Calculated properties

formula & system & method & remark & result \\
\hline
bare Cu(111) & reaction [C6H12BO2]* + HfCl4 → Cl* + [C6H12BO2]HfCl3* at a full inhibitor layer of pinacolborane (bound by HBpin → BC6H12O2* + ½ H2; 2.7 per nm²), 1.48 nm² cell & r2SCAN+rVV10 & - & reacting Hf-O distance at the transition state 2.23 Å; reacting Hf-Cl distance at the transition state 3.06 Å; reacting Cl-Cu distance at the transition state 2.56 Å \\
dehydrated a-SiO$_{2}$ (1.4 free OH nm⁻², strained and exposed Si) & reaction O-H* + RuCp2 → O-Ru(C5H5)* + CpH (RuCp2 = bis(cyclopentadienyl)ruthenium), in-plane cell area 1.45 nm² & rev-vdW-DF2//r2SCAN+rVV10 & not checked against measurements; one patch of a glass that a learned potential made; the slab has a lower form & adsorbed-product state energy with respect to the isolated reactants 0.40 eV; ΔE$_{rxn}$ (separated reactants → separated products) 1.96 eV; reaction energy for desorption of the gaseous product 1.56 eV \\
bare TiN(100) slab & tricarbonyl(trimethylenemethane)ruthenium adsorbed on a full inhibitor layer of iodoethane (bound by EtI → C2H5* + I*; 1.7 per nm²), in-plane cell area 1.78 nm² & rev-vdW-DF2//r2SCAN+rVV10 & not checked against measurements; its electronic state is in doubt & ΔE$_{ads}$ for the molecularly adsorbed state (negative = stable) -1.07 eV \\
bare Ru(0001) surface & reaction [C6H6O3P]* + Ru(tmm)(CO)3 → [C6H6O3P]Ru(tmm)(CO)2* + CO (Ru(tmm)(CO)3 = tricarbonyl(trimethylenemethane)ruthenium) at a full inhibitor layer of phenylphosphonic acid (bound by PhPO3H2 → PC6H6O3* + ½ H2; 1.9 per nm²), in-plane cell area 1.57 nm² & r2SCAN+rVV10 & - & reacting Ru-O distance at the transition state 2.62 Å; reacting Ru-C distance at the transition state 2.66 Å \\
amorphous Al$_{2}$O$_{3}$ with 7.2 OH/nm² & reaction O-[C4H11Si]* + MoO2Cl2 → O-MoOCl2(O[C4H11Si])* at a full inhibitor layer of butylsilane (bound by SiH3(nBu) + H* → SiC4H11* + H2; 2.7 per nm²), less one molecule per cell,, in-plane cell area 1.11 nm² & ωB97M-V//r2SCAN+rVV10 & not checked against measurements; one patch of a glass that a learned potential made; the slab has a lower form & adsorbed-product state energy with respect to the isolated reactants -1.13 eV \\
bare a-HfO$_{2}$ & methoxo(methyl)bis(methylcyclopentadienyl)hafnium adsorbed, in-plane cell area 1.19 nm² & transition-state theory on rev-vdW-DF2//r2SCAN+rVV10 & this method missed its lab check on desorption; crowded by its periodic images; one patch of a glass that a learned potential made; the adsorbed molecule has a nearly broken bond & Arrhenius activation energy E$_{a}$,des for desorption of the intact molecule, T = 250 °C 2.23 eV; log10 k$_{des}$ (k$_{des}$ in s⁻¹) for desorption of the intact molecule at 150 °C -6.3; log10 k$_{des}$ (k$_{des}$ in s⁻¹) for desorption of the intact molecule at 250 °C -1.2; log10 k$_{des}$ (k$_{des}$ in s⁻¹) for desorption of the intact molecule at 350 °C 2.3; log10 k$_{des}$ (k$_{des}$ in s⁻¹) for desorption of the intact molecule at 450 °C 4.7 \\
Cu2O(100) with 5.6 bridging OH per nm² (a model of copper's native oxide), carrying the product of O-H* + Mo(NtBu)2(NMe2)2 → O-Mo(NtBu)2(NMe2)* + HNMe2 & H2 adsorbed, 1.43 nm² surface unit cell, gas-phase pressure of 10 Pa & transition-state theory on r2SCAN+rVV10 & not checked against measurements & log10(θ) at adsorption-desorption equilibrium for the intact molecule, 250 °C, reactions ignored -7.9 \\
bare W(110) surface & reaction WCl5 → WCl4* + Cl* at a full inhibitor layer of aniline (bound by aniline → C6H6N* + ½ H2; 2.7 per nm²), less one molecule per cell,, in-plane cell area 1.48 nm² & rev-vdW-DF2//r2SCAN+rVV10 & not checked against measurements & adsorbed-product state energy with respect to the isolated reactants -4.59 eV \\
Si(110), with one H on each top Si atom & reaction Si-H* + HfCl4 → Si-Cl* + HfHCl3, 1.25 nm² cell, gas at 10 Pa & transition-state theory on r2SCAN+rVV10 & this method missed its lab check on sticking probabilities & common logarithm of the net per-site reaction rate in s⁻¹ at 150 °C, competition from other reactions ignored -13.3; common logarithm of the net per-site reaction rate in s⁻¹ at 250 °C, competition from other reactions ignored -10.8; common logarithm of the net per-site reaction rate in s⁻¹ at 350 °C, competition from other reactions ignored -9.1; common logarithm of the net per-site reaction rate in s⁻¹ at 450 °C, competition from other reactions ignored -7.9 \\
bare Mo(110) surface & reaction [C6H13S]* + MoCl5 → Cl* + [C6H13S]MoCl4* at a full inhibitor layer of hexanethiol (bound by HexSH → C6H13S* + ½ H2; 5.9 per nm²), 1.54 nm² surface unit cell, gas-phase pressure of 10 Pa & transition-state theory on rev-vdW-DF2//r2SCAN+rVV10 & not checked against measurements; each molecule is taken to wait as the bound ion; from a constrained structure, not a true saddle; the top may be a constrained point on the way into the layer; with estimated vibrations & log10 of the backward rate constant (s⁻¹) at 400 °C -6.0 \\
bare Co(0001) surface & reaction C6H9* + H2O → hexyne + OH* at a full inhibitor layer of 3-hexyne (bound by hexyne → C6H9* + ½ H2; 3.4 per nm²), in-plane cell area 1.47 nm² & rev-vdW-DF2//r2SCAN+rVV10 & r2SCAN+rVV10 missed its lab check on layers' densities and losses; a higher saddle may lie on the way & activation energy from the adsorbed state 0.99 eV; saddle-point energy relative to the isolated reactants 0.80 eV \\
bare c-TaN(100) (distorted) & reaction MoO2Cl2 → MoO2Cl* + Cl* at a full inhibitor layer of bis(dimethylamino)dimethylsilane (bound by SiMe2(NMe2)2 → SiC4H12N* + C2H6N*; 1.3 per nm²), less one molecule per cell,, in-plane cell area 1.54 nm² & r2SCAN+rVV10 & the ideal slab's distortion is peculiar to this cell & transition-state Bader charge of the reacting Ta atom 2.00 e; transition-state Bader charge of the reacting N atom -1.63 e; transition-state Bader charge of the reacting Mo atom 1.52 e; transition-state Bader charge of the reacting Cl atom -0.71 e \\